Simulation summary

## TiNbMoP3 [R3]
PBEsol results
lowest optical phonon at the zone centre (negative if imaginary): 201.0 cm⁻¹

## chalcopyrite CuGaTe$_{2}$
AM05 results
energy of formation: -0.17 eV/atom
experimental value: formation enthalpy -168.2 kJ/mol, or -0.4358 eV/atom

## MoP [I4$_{1}$md]
PBEsol results
resistivity times mean free path, ρλ (in the basal plane): 11.14 10⁻¹⁶ Ω m²
resistivity times mean free path, ρλ (along c): 9.361 10⁻¹⁶ Ω m²

## AgF$_{6}$Rb$_{2}$Rh [Fm$\bar{3}$m]
DD-r2SCANH results
remark: doubtful: the step to a band edge, which was taken from another method's bands, may not hold here
calculated smallest direct gap: 5.699 eV